scheelite hafnium germanate (101), outermost layer O, subsurface Ge, from the bulk band edges
functional: HSE06
electron affinity: 2.87 eV

In4(P2S6)3 (P21/c), (10-1) surface, ending in S (out of In2P2S6) over PS3 (out of InP2S6), InPS3 (out of InP2S6), In2P2S5 (out of In2P2S6) and InP2S6, from the bulk band edges
functional: HSE06
electron affinity: 4.50 eV

In2SiS3 (100) (P-1, triclinic), outermost layer In, subsurface S, from the bulk band edges
functional: HSE06
electron affinity: 3.24 eV

mawbyite (PbFe2As2O10H2), (201) surface, outermost layer O, subsurface 2 O, from the bulk band edges
functional: r²SCAN+U
electron affinity: 5.19 eV

InHg2AgS4 (110) (I-42m, tetragonal), outermost layer half a layer of Hg2S2, subsurface AgInS2, from the bulk band edges
functional: HSE06
electron affinity: 5.48 eV

HgZn3Te4 (Pmn21), (100) surface, ending in HgZnTe2 over Te, from the bulk band edges
functional: r²SCAN+rVV10
electron affinity: 3.98 eV

Bi4Au3Nd3 (100) (I-43d, cubic), outermost layer half a layer of Nd2Au2, subsurface 2 Bi, from the bulk band edges
functional: r²SCAN+rVV10
remark: 4f levels left out
electron affinity: 3.65 eV

C14H20CuN4O12Zn (100) (P-1, triclinic), outermost layer O, subsurface H and HO, from the bulk band edges
functional: HSE06
electron affinity: 3.67 eV

MgAg2SiS4 (112) (I-4, tetragonal), outermost layer S, subsurface Ag2MgSi, from the bulk band edges
functional: HSE06
electron affinity: 4.58 eV

rocksalt barium oxide (210) (Fm-3m, cubic), outermost layer BaO, subsurface BaO, from the bulk band edges
functional: HSE06
electron affinity: 0.39 eV
lab value: BaO (Fm-3m): electron affinity 1.3 eV

Mg5Ca2Si8O22F2 (010) (C2/m, monoclinic), outermost layer half a layer of O, subsurface Ca, from the bulk band edges
functional: r2SCAN
electron affinity: 1.79 eV

ordered Ge0.5Si0.5S2 (101) (I-4, tetragonal), outermost layer half a layer of S, subsurface S and Ge, from the bulk band edges
functional: HSE06
electron affinity: 3.66 eV

CaSr2TeO6 (010) (P21/c, monoclinic), outermost layer O, subsurface O and SrO, from the bulk band edges
functional: r2SCAN
electron affinity: 2.43 eV

α-bismuth selenide (0001), outermost layer Se, subsurface Bi, from the bulk band edges
functional: r²SCAN+rVV10
electron affinity: 5.11 eV

beta-bismuth tetratitanate (40-3), outermost layer O, subsurface O and O, from the bulk band edges
functional: r2SCAN
electron affinity: 4.89 eV

lanthanum cobalt manganite (11-20) (R-3, rhombohedral), outermost layer O, subsurface O and O, from the bulk band edges
functional: HSE06
electron affinity: 3.75 eV

Co5V4Sb5 (120) (I-4, tetragonal), outermost layer Co5V4Sb5, subsurface Co5V4Sb5, from the bulk band edges
functional: r2SCAN
electron affinity: 3.92 eV

NbVF6 (P-1), (110) surface, ending in F over F and F, from the bulk band edges
functional: HSE06
electron affinity: 3.79 eV

ordered CdTe0.5S0.5 (102) (I-42d, tetragonal), outermost layer Cd, subsurface Cd2Te2S2, from the bulk band edges
functional: r²SCAN+rVV10
electron affinity: 4.60 eV

double perovskite strontium nickel tungstate (100) (I4/m, tetragonal), outermost layer O, subsurface O, from the bulk band edges
functional: HSE06
electron affinity: 2.75 eV

Ti2Ba3O7 (250) (Fmm2, orthorhombic), outermost layer BaO2 (out of Ti2Ba3O7), subsurface BaTiO2 (out of Ti2Ba3O7), Ba2TiO5 (out of Ti2Ba3O7), Ba2Ti2O5 (out of Ti2Ba3O7) and Ti2Ba3O7, from the bulk band edges
functional: r2SCAN
electron affinity: 2.05 eV

TiGeVO6 (210) (P42nm, tetragonal), outermost layer 3 O, subsurface TiGeV, from the bulk band edges
functional: r²SCAN+U
electron affinity: 5.43 eV

RuSi4P4 (101) (P1, triclinic), outermost layer half a layer of P, subsurface P and Si, from the bulk band edges
functional: HSE06
electron affinity: 3.98 eV

orthorhombic holmium orthoferrite (001), outermost layer 2 O, subsurface O, from the bulk band edges
functional: HSE06
remark: 4f levels left out
electron affinity: 2.93 eV